Calculated properties

DFT-HSE06 predicts that Ag3InP2O8 in C2/m (-1.5% biaxial strain in the (001) plane) has a longest O bond length in the first coordination shell of 1.548 Å and an ε⊥ (normal to the (001) plane) of 2.401 %.
DFT-r2SCAN gives La4CuO7 in C2/m (-0.8% uniaxial strain along [100]) a longest O bond length in the first coordination shell of 2.520 Å and a ⟨ε⊥⟩ of 0.326 %.
r2SCAN+D3(BJ) predicts that SO3 in P21/c (+2% biaxial strain in the (001) plane) has a longest O bond length in the first coordination shell of 1.632 Å and an ε⊥ (normal to the (001) plane) of -1.020 %.
DFT-r2SCAN predicts that LaY2O4 in Cmcm (-1.5% biaxial strain in the (001) plane) has a longest O bond length in the first coordination shell of 2.556 Å and an ε⊥ (normal to the (001) plane) of 1.369 %.
DFT-r2SCAN predicts that MgZnSn2P4O16 in C2/m (-1.5% biaxial strain in the (001) plane) has a longest O bond length in the first coordination shell of 1.564 Å and an ε⊥ (normal to the (001) plane) of 0.683 %.
DFT-HSE06 gives Ca2WSeO8 in P2/c (+0.75% uniaxial strain along [100]) a longest O bond length in the first coordination shell of 1.785 Å and a ⟨ε⊥⟩ of -0.234 %.
r2SCAN+D3(BJ) gives RuOCl2 in Immm (at 2 GPa) a longest O bond length in the first coordination shell of 1.817 Å and a relative volume change of -5.466 %.
r2SCAN+D3(BJ) predicts that CH3N3O2S in P-1 (at 1 GPa) has a longest O bond length in the first coordination shell of 1.438 Å and a relative volume change of -6.102 %.
HSE06+D3 gives C2N4O4Te3 in C2/c (+2.4% uniaxial strain along [010]) a longest O bond length in the first coordination shell of 1.241 Å and a ⟨ε⊥⟩ of -0.117 %.
HSE06+D3 gives CrO2Cl2 in P21 (at 0.5 GPa) a longest O bond length in the first coordination shell of 1.551 Å and a relative volume change of -6.381 %.
DFT-r2SCAN gives Ca2MnO3 in Immm a longest O bond length in the first coordination shell of 2.409 Å.
r2SCAN+D3(BJ) predicts that CH7N7O4 in Pc (-2% biaxial strain in the (001) plane) has a longest O bond length in the first coordination shell of 1.246 Å.
DFT-HSE06 gives SrHfO3 in Cmcm a longest O bond length in the first coordination shell of 2.073 Å.
DFT-r2SCAN predicts that perovskite LaTiO3 in Pnma (+1.6% uniaxial strain along [001]) has a longest O bond length in the first coordination shell of 2.025 Å and a ⟨ε⊥⟩ of -0.601 %.
DFT-HSE06 predicts that La2AgAuO4 in P-1 (+2% uniaxial strain along [010]) has a longest O bond length in the first coordination shell of 2.431 Å and a ⟨ε⊥⟩ of -0.591 %.
HSE06+D3 predicts that C6H7N3OS in P21/c (at 1 GPa) has a longest O bond length in the first coordination shell of 1.251 Å and a relative volume change of -7.283 %.
HSE06+D3 predicts that C2H6N10O2 in P-1 (-1% biaxial strain in the (001) plane) has a longest O bond length in the first coordination shell of 1.303 Å and an ε⊥ (normal to the (001) plane) of 0.232 %.
HSE06+D3 gives LiH3O2 in C2/m (-1.5% biaxial strain in the (001) plane) a longest O bond length in the first coordination shell of 1.004 Å and an ε⊥ (normal to the (001) plane) of 1.663 %.
HSE06+D3 predicts that C14H8O2 in P21/c (at 0.5 GPa) has a longest O bond length in the first coordination shell of 1.224 Å and a relative volume change of -3.871 %.
DFT-PBEsol predicts that ZrMoWO8 in Cm (-1.5% uniaxial strain along [010]) has a longest O bond length in the first coordination shell of 1.815 Å and a ⟨ε⊥⟩ of 0.843 %.
DFT-r2SCAN gives CuS2O7 in P-1 (at 3 GPa) a longest O bond length in the first coordination shell of 1.639 Å and a relative volume change of -6.787 %.
r2SCAN+D3(BJ) gives C6H11NO2 in Pna21 (at 2 GPa) a longest O bond length in the first coordination shell of 1.262 Å and a relative volume change of -7.164 %.
DFT-PBEsol predicts that Sr4NbSb3O14 in Cm (+2% biaxial strain in the (001) plane) has a longest O bond length in the first coordination shell of 2.122 Å and an ε⊥ (normal to the (001) plane) of -1.251 %.
DFT-r2SCAN predicts that SrTi3O7 in P21/m (+1% uniaxial strain along [100]) has a longest O bond length in the first coordination shell of 2.372 Å and a ⟨ε⊥⟩ of -0.268 %.